Computed values

compound, space group, system, functional, remark, surface formation energy [J/m²]
WTiO4(110) surface, "I41md, no. 109", 11.9 Å film, LDA, doubtful: it includes the strain energy of another functional's geometry, 1.41